BLYP gives BiSbP2O10 (P-1) an orientationally averaged effective hole mass (harmonic average) of 2.649 m₀.
r2SCAN predicts that Ge4SnSiN8 (R3m) has an orientationally averaged effective hole mass (harmonic average) of 0.735 m₀.
PBEsol predicts that LuAlO3 (R3c) has an orientationally averaged effective hole mass (harmonic average) of 0.866 m₀.
PBEsol predicts that Cs2PbCdBr3Cl3 (Pmmm) has an orientationally averaged effective hole mass (harmonic average) of 0.224 m₀.
r2SCAN+rVV10 gives BN (P-6m2) (remark: doubtful) an orientationally averaged effective hole mass (harmonic average) of 0.943 m₀.
PBE gives AlInO3 (R3c) an orientationally averaged effective hole mass (harmonic average) of 2.794 m₀.
GLLB-SC gives SnGeSeTe (Pmc21) an orientationally averaged effective hole mass (harmonic average) of 0.309 m₀.
PBEsol+D3(BJ) gives Ge2CO2 (I-4m2) an orientationally averaged effective hole mass (harmonic average) of 0.615 m₀.
PBE predicts that SnSiGeO6 (P1) (remark: doubtful) has an orientationally averaged effective hole mass (harmonic average) of 3.902 m₀.
r2SCAN+D3(BJ) gives W3MoS4TeSe3 (Pm) an orientationally averaged effective hole mass (harmonic average) of 0.860 m₀ and an enthalpy of mixing ΔH_mix from the Pm end members W3MoS4Se4 and W3MoS4Te4 of 8.700 meV/atom.
PBE+D3(BJ) gives Cs4NaLiGa2Cl12 (R3m) an orientationally averaged effective hole mass (harmonic average) of 1.838 m₀.
revPBE predicts that Sb4Se3Te3 (C2/m) (remark: doubtful: the gap is so narrow that the bands may be inverted) has an orientationally averaged effective hole mass (harmonic average) of 0.238 m₀.